Al(CH3CH(CH2)CH3)2(ads) on RuAl(110) terminated by a mixed Al/Ru layer / rev-vdW-DF2 / shortest bond from adsorbate Al to surface Ru: 2.43 Å / shortest bond from adsorbate Al to surface Al: 2.73 Å / shortest bond from adsorbate C to surface Ru: 2.31 Å / longest Al-C bond length within the adsorbate: 2.35 Å / longest C-C bond length within the adsorbate: 1.54 Å / C-H bond length within the adsorbate: 1.14 Å